First-principles data

When the Ni_Pd defect (next to 6 Sn and 3 Y) in YPdSn (P31m) (on 1 of 9 sublattice sites) is calculated with BLYP, the N(E) within ~0.4 eV of E_F is 0.412 states/eV per atom.

When fluorite-type CoSi₂ is calculated with DFT (PBEsol), the N(E) within ~0.4 eV of E_F is 0.369 states/eV per atom.

When HfAgZn₁₄ (Amm2) is calculated with DFT (PBEsol), the N(E) within ~0.4 eV of E_F is 0.295 states/eV per atom.

We ran hybrid DFT (HSE06) on the Nb_Fe⁰ defect in YNb₂Fe₂ (I4/mmm) (25 atoms per supercell) and found that its N(E) within ~0.4 eV of E_F is 0.590 states/eV per atom.